First-principles data

With hybrid DFT (HSE06), we obtain for ZnAlAsSe in R3m a calculated least direct gap of 2.43 eV and a calculated band gap with spin-orbit coupling of 2.32 eV.
Calculations on BiGa₈O₂₄V₇ in No. 164 with r2SCAN+U yield a shear modulus of 82 GPa and a Young's modulus of 218 GPa.
Calculations on ullmannite-type PdSbSe with r2SCAN+rVV10 yield a surface energy of the lowest termination of the easiest face of 0.68 J/m² and a work function of the lowest termination of the easiest face of 4.93 eV.
Calculations on Ca5Sb2Te2 in Cmce with hybrid DFT (HSE06) yield a calculated least direct gap of 1.31 eV.
With DFT (r2SCAN), we obtain for TmMgGa in P-62m (remark: 4f moments left out) a net magnetic moment of 0.00 μB per atom.
With DFT (r2SCAN), we obtain for Ge₂₄Pt₁₁Zn in No. 10 a shear modulus of 58 GPa and a Young's modulus of 149 GPa.
With r2SCAN+U, we obtain for BLiNiO₃ in No. 15 a density of 3.70 g/cm³ and an energy above competing phases of 57 meV/atom.
Calculations on a (101)-oriented O₄Sr₅ surface in No. 87 with DFT (r2SCAN) yield a work function of 2.83 eV.
Calculations on 2H-NbSe₂ with r2SCAN+rVV10 yield a barrier to sliding of 1.86 meV/Å² and a barrier to sliding, at the harder gap if there are two of 1.86 meV/Å².
With RPBE, we obtain for the (0001) surface of Hf2InC MAX phase in P63/mmc (remark: on the Hf side of (0001), next to Hf) a barrier to splitting adsorbed N2 in RPBE of 0.85 eV and an energy of N2's fragments side by side in RPBE of -2.01 eV.
With DFT (PBEsol), we obtain for a (112)-oriented Ru₂YZr surface in No. 123 a work function of 3.58 eV.
Calculations on Ag₁₀Al₂Ca in No. 12 with DFT (r2SCAN) yield a volume of 18.3 Å³ per atom.
Calculations on Sr3Ni4Ge4 in Immm with DFT (r2SCAN) yield a volume of 19.8 Å³ per atom.
With DFT (r2SCAN), we obtain for DyGe₂Mn₂ in No. 139 (remark: 4f moments left out) a net magnetic moment of 0.00 μB per atom.
With r2SCAN+rVV10, we obtain for a (0001)-oriented In₃SiZr₅ surface in No. 193 a work function of 3.73 eV.
Calculations on columbite-type O₆V₂Zn with r2SCAN+rVV10 yield a density of 4.90 g/cm³, an energy above competing phases of -19 meV/atom and a cohesive energy of 5.56 eV/atom. As measured, O6V2Zn (C2) has a density of 4.38 g/cm³ (single crystal, X-ray density).
With DFT (r2SCAN), we obtain for AlNi₁₂Ti₂V in No. 187 a density of 8.19 g/cm³, an energy above competing phases of 5 meV/atom, a cohesive energy of 4.99 eV/atom and a states at Fermi level of 0.18 per eV per atom.
With DFT (r2SCAN), we obtain for a (112̄1)-oriented Cu₂PrPt₃ surface in No. 191 a work function of 4.37 eV.
Calculations on Ti2Si in I4/mcm with DFT (r2SCAN) yield a shear modulus of 109 GPa and a Young's modulus of 263 GPa.
Calculations on a (116)-oriented AsCuIn₂Te₂ surface in No. 119 with HSE06, as a correction to r2SCAN+rVV10 yield an ionisation energy by HSE06 of 5.09 eV and an electron affinity by HSE06 of 4.30 eV.
With DFT (r2SCAN), we obtain for Hf2In in I4/mcm a volume of 22.3 Å³ per atom.
Calculations on Ir₂S₇ in No. 59 with G0W0 with spin-orbit coupling yield a calculated band gap of 1.88 eV.
Calculations on Al₃CoLaSi in No. 51 with DFT (r2SCAN) yield a volume of 17.7 Å³ per atom.
Calculations on CuBSeS in I212121 with hybrid DFT (HSE06) yield a calculated band gap of 2.56 eV.
Calculations on a (101̄0)-oriented Pd₃Te₈ surface in No. 148 with DFT (r2SCAN) yield a work function of 4.77 eV.
Calculations on a (121)-oriented AlHo₂Si₂ surface in No. 71 with DFT (r2SCAN) yield a surface energy of 1.25 J/m².
With DFT (r2SCAN), we obtain for Ga₃Nd₃Ru₂ in No. 63 a shear modulus of 33 GPa and a Young's modulus of 88 GPa.
With r2SCAN+U+rVV10, we obtain for ZnMn3O7·3H2O in R-3 (remark: the magnetic order is undecided) a largest atomic moment of 2.61 μB, a magnetisation of 0.63 T and a lead of parallel spins over the best other order of 0.0 meV per magnetic atom.
With DFT (r2SCAN), we obtain for Y8FeNi7Bi8 in F-43m a volume of 22.6 Å³ per atom.
With the study of adsorption in BEEF-vdW (on RPBE's structures), we obtain for the (0001) surface of 1T-TiSe2 in P-3m1 a spread of the adsorption energy of OOH over BEEF-vdW's ensemble of 0.28 eV.
Calculations on CrFO in No. 59 with DFT (r2SCAN) yield a shear modulus of 52 GPa and a Young's modulus of 123 GPa.
Calculations on Ag₂₄NiP₂₃S₂₄ in No. 8 with DFT (r2SCAN) yield a volume of 20.7 Å³ per atom.